formula; symmetry; case; functional; ionization energy [eV]
In3AsS6 (001); P-1; -; r²SCAN+rVV10; 6.16
CaAl2Ge2O8 (0001); P-3; -; r2SCAN meta-GGA; 5.71
Na2HfWO6 (01-12); R-3; -; r2SCAN meta-GGA; 5.41
Ba3P2S8 (barium orthothiophosphate); P-3m1; (10-11) facet; r2SCAN meta-GGA; 5.41
CdZn2S3 (010); Cc; -; r2SCAN meta-GGA; 6.22
NbBr2Cl2 (011); Immm; -; r²SCAN+rVV10; 6.64
InSbSe3; P21/m; (100) surface; r²SCAN+rVV10; 5.43
Sr3(BO3)As (10-12); P63/mmc; -; r²SCAN+rVV10; 2.31
NaInSi2O6 clinopyroxene (11-1); -; -; r²SCAN+rVV10; 6.54
AgGaTeS (010); Cc; -; r²SCAN+rVV10; 5.67
HgZnSn2Sb4 (100); I-4; -; r²SCAN+rVV10; 4.94
B-gadolinia (20-1); -; -; r2SCAN meta-GGA; 6.09